## Ga2 Ni3 Zn1 (P-3m1)
r2SCAN results
bulk elastic modulus: 174 GPa

## HgZn2Se3 (Imm2)
r2SCAN results
bulk elastic modulus: 60 GPa

## Ge1 H3 Si1 (C2/m)
r2SCAN+rVV10 results
bulk elastic modulus: 16 GPa

## Mo2Si2O7 (P21/c)
r2SCAN+U results
bulk elastic modulus: 165 GPa

## Au3 Bi4 Y3 (P3m1)
r2SCAN+rVV10 results
bulk elastic modulus: 63 GPa

## Cr1 O4 V2 (Imma)
r2SCAN+U results
bulk elastic modulus: 196 GPa

## Si4 Ta1 V1 (P6422)
r2SCAN results
bulk elastic modulus: 189 GPa

## GeOs2SiS4 (P1)
r2SCAN results
bulk elastic modulus: 135 GPa

## Cu1 Te1 (Fm-3m)
r2SCAN+rVV10 results
bulk elastic modulus: 84 GPa

## Ac1 As1 (Fm-3m)
r2SCAN results
bulk elastic modulus: 64 GPa

## Ni13 O16 Zn3 (P4/mmm)
r2SCAN+U results
bulk elastic modulus: 209 GPa

## B2 S3 Si1 (R-3)
r2SCAN results
bulk elastic modulus: 26 GPa

## Cu2 Mg1 O4 (I41/a)
r2SCAN+U results
bulk elastic modulus: 145 GPa

## Al2 Mg1 O10 Ti3 (Amm2)
r2SCAN results
bulk elastic modulus: 192 GPa

## Ra2Ge (Pnma)
r2SCAN results
bulk elastic modulus: 21 GPa

## Mg1 Te9 (C2)
r2SCAN results
bulk elastic modulus: 22 GPa